ωB97X-D3(BJ) run on gaseous ZrF4(py)⁻, doublet, anion of: tetrafluoro(pyridine)zirconium finished: widest angle at zirconium between Zr–F and Zr–N bonds = 121 °